formula	space group	case	method	remark	mean electron effective mass [m_e]
strontium magnesium platinum oxide Sr3MgPtO6	R-3c, no. 167	-	mBJ	doubtful	3.38
cubic perovskite CsCaF3	Pm-3m	+2% biaxial strain in the (001) plane	LDA	-	0.45
ScAlO3	R-3	-	WC	-	2.47
Al1 B1 P2	P3m1, no. 156	-	PBEsol	-	0.41
Au2 Bi1 Sb1 Se4	Cc, no. 9	-	PBE+D4	-	0.35
aluminum gallium nitride AlGa2N3	Cc, no. 9	ε_[100] = -1%, uniaxial	TASK	-	0.25
O6 Si2 Ti1	C2, no. 5	ε_[010] = -2%, uniaxial	PBEsol	doubtful	6.81
Ba1 O9 Sn1 Sr2 Ti2	P3m1, no. 156	-	rSCAN	-	1.35
hexagonal CsMgCl3	P63/mmc, no. 194	ε_[0001] = +0.75%, uniaxial	LDA	-	0.34
Ge2 O6 Sn1 Zr1	Fm-3m, no. 225	-	PBEsol	-	0.30
lead bismuth niobium oxide Pb2BiNbO6	Pmm2, no. 25	P = 6 GPa	PBEsol	-	0.45
calcium hafnium zirconium oxide Ca3HfZr2O9	Cmmm, no. 65	-	PBEsol	-	0.53
Ge2 Se1 Te1	-	atomically thin sheet, uniaxially strained by +2% along a shortest lattice vector	RPBE	-	0.12
K2NiF4-type Ca2SiO4	I4/mmm	+2% biaxial strain in the (110) plane, other dimensions held	LDA	-	0.63
As3 O12 Rb1 Sn2	R-3, no. 148	-	PBEsol+D3	-	0.42
alpha-LiAlO2	R-3m	at 3 GPa	PBE+D3	-	0.52